DFT results

| formula | space group | case | functional | remark | result |
|---|---|---|---|---|---|
| MgY2NiAu | No. 65 | - | optB86b-vdW | - | density of electronic states g(E) within roughly 0.2 eV on either side of the Fermi level 0.748 states/eV per atom |
| WReO6 | - | freestanding sheet | DFT (r2SCAN) | doubtful | density of electronic states g(E) within roughly 0.2 eV on either side of the Fermi level 0.197 states/eV per atom |
| HfWO4 | No. 123 | - | DFT (r2SCAN) | - | density of electronic states g(E) within roughly 0.2 eV on either side of the Fermi level 0.697 states/eV per atom |
| HfZr4C2N3 | No. 166 | under uniaxial strain of +2.4% in the [0001] direction | DFT (PBE) | - | density of electronic states g(E) within roughly 0.2 eV on either side of the Fermi level 0.260 states/eV per atom; energy relative to the unstrained structure 8.192 meV/atom; stress along the uniaxial loading direction (positive for tension) 8.790 GPa |
| alpha′-Ag3In | No. 221 | under uniaxial strain of +1% in the [001] direction | DFT (PBE) | doubtful | density of electronic states g(E) within roughly 0.2 eV on either side of the Fermi level 0.312 states/eV per atom |
| Ru4Pt | No. 139 | - | WC | - | density of electronic states g(E) within roughly 0.2 eV on either side of the Fermi level 0.952 states/eV per atom |
| SrZnH4 | No. 123 | - | AM05 | - | density of electronic states g(E) within roughly 0.2 eV on either side of the Fermi level 0.118 states/eV per atom |
| TaNbRu2 | P4/mmm | +0.75% biaxial strain in the (001) plane | DFT (PBE) | - | density of electronic states g(E) within roughly 0.2 eV on either side of the Fermi level 0.868 states/eV per atom |
| Cu3Au-type TaIr3 | - | (001) in-plane biaxial strain of +0.75% | vdW-DF-C09 | - | density of electronic states g(E) within roughly 0.2 eV on either side of the Fermi level 0.372 states/eV per atom; average Fermi velocity 6.079 10⁵ m/s; energy relative to the unstrained structure 2.966 meV/atom; half-trace of the in-plane stress tensor (compression negative) 4.272 GPa |
| HfNbC2 | No. 123 | - | RPBE | - | density of electronic states g(E) within roughly 0.2 eV on either side of the Fermi level 0.305 states/eV per atom; average Fermi velocity 6.984 10⁵ m/s; G_Hill 191.8 GPa; modulus of elasticity (Hill average) 462.4 GPa; elastic stiffness coefficient c11 506.6 GPa; elastic stiffness coefficient c12 157.8 GPa |
| Li2PbSbBi | No. 99 | - | vdW-DF-cx | - | density of electronic states g(E) within roughly 0.2 eV on either side of the Fermi level 0.439 states/eV per atom |
| NbWAsP3 | No. 8 | - | rev-vdW-DF2 | - | density of electronic states g(E) within roughly 0.2 eV on either side of the Fermi level 0.435 states/eV per atom |
| MoReTe4 | P-6m2 | - | DFT (PBEsol) | - | density of electronic states g(E) within roughly 0.2 eV on either side of the Fermi level 0.585 states/eV per atom; spin polarisation of the electronic states near the Fermi level 22.24 %; maximum local spin moment 0.431 Bohr magnetons |
| AuCu3-type YTl3 | - | - | DFT (r2SCAN) | doubtful | density of electronic states g(E) within roughly 0.2 eV on either side of the Fermi level 0.458 states/eV per atom |
| Li2Cr2CS | No. 99 | - | DFT (PBEsol) | - | density of electronic states g(E) within roughly 0.2 eV on either side of the Fermi level 0.740 states/eV per atom; spin polarisation of the electronic states near the Fermi level -1.84 %; maximum local spin moment 0.238 Bohr magnetons |
| In2BAs3 | No. 156 | (0001) in-plane biaxial strain of +3% | DFT (PBE) | - | density of electronic states g(E) within roughly 0.2 eV on either side of the Fermi level 0.072 states/eV per atom; energy relative to the unstrained structure 13.60 meV/atom; half-trace of the in-plane stress tensor (compression negative) 2.901 GPa |